ordered PtSi0.5Ge1.5 (No. 156), keeping the Sn2SiGe3 lattice by HSE => calculated band gap 0.00 eV
NiRh2LaB (No. 123) by WC => density of states within about 0.4 eV of the Fermi level 0.242 states/eV per atom
α-HgS, +0.8% (11-20) biaxial strain by PBEsol+D3 => energy relative to the unstrained cell 0.935 meV/atom, mean in-plane stress, positive in tension 0.905 GPa
Al2GaPAs2 (No. 71) by PET-OMat-S (machine-learned potential) => lowest optical phonon at the zone centre (negative if imaginary) 87.83 cm⁻¹
ZnTi2Ge3 (No. 38), -1% (100) biaxial strain by r2SCAN+SOC => density of states within about 0.2 eV of the Fermi level 0.471 states/eV per atom, energy relative to the unstrained cell 2.013 meV/atom, mean in-plane stress, positive in tension -2.112 GPa
Sn3Ge3Si2 (R3m) by HSE => calculated band gap 0.00 eV
Pd8Mo3Nb (No. 12) by mBEEF => density of states within about 0.4 eV of the Fermi level 0.588 states/eV per atom
Al4In3P7 (No. 160) by HSE => volume 22.6 Å³ per atom
NaSbO2 (No. 15) by GGA-PBEsol => formation energy -1.52 eV per atom
CrRu2Sn (R-3m) by optB86b-vdW => density of states within about 0.4 eV of the Fermi level 0.491 states/eV per atom, largest spin moment on one atom 2.326 μB
Al3Cu2 (No. 164), [11-20] axis strained uniaxially by +1% by HSE => density of states within about 0.2 eV of the Fermi level 0.212 states/eV per atom, energy relative to the unstrained cell 0.722 meV/atom, uniaxial stress, positive in tension 1.255 GPa
Ti2W2Ta (No. 139) by PBEsol+SOC => density of states within about 0.2 eV of the Fermi level 1.314 states/eV per atom